Computed values

Formula, Space group, Case, Theory, Formation energy [eV per atom]
Ca2La2Zn2Al, R3m, 4 + 4 superlattice, HSE06, -0.2